First-principles data

With DFT (r2SCAN), we obtain for GaAsO4 in F-43m (remark: doubtful) a hole conductivity effective mass (directional harmonic mean) of 2.275 mₑ. Calculations on NbHfLaO6 in P-31c ((0001)-plane biaxial strain: +1%) with HSE12+SOC yield a theoretical Eg (direct) of 5.821 eV. Calculations on TcAgF6 in R-3 with MACE-MPA-0 (machine-learned potential) yield an atomic volume of 17.2 A^3/atom. Calculations on Mg4CsPAs2 in P4/mmm (at 1.5 GPa) with vdW-DF3-opt1 (remark: without LO-TO splitting) yield a top zone-centre optical mode of 327 1/cm. Calculations on BeGaAlSe4 in I-4 (-0.8% biaxial strain in the (001) plane) with DFT-PBEsol yield a lowest zone-center optical phonon frequency (negative if imaginary) of 90.77 1/cm. Calculations on Zn4CdSTe4 in I-4 with Stillinger-Weber (force field) yield a VRH shear modulus G of 26.97 GPa, an E_VRH of 71.48 GPa, an elastic stiffness constant C11 of 103.5 GPa, an elastic stiffness constant C12 of 51.35 GPa, an elastic stiffness constant C13 of 52.92 GPa and an elastic stiffness constant C33 of 92.25 GPa. Calculations on ordered Ag2Te0.5Se0.5 in P4mm with r²SCAN+D3(BJ) (remark: without LO-TO splitting) yield a top zone-centre optical mode of 224 1/cm. With hybrid DFT (HSE06), we obtain for CuGeBi in F-43m (remark: without LO-TO splitting) a top zone-centre optical mode of 123 1/cm.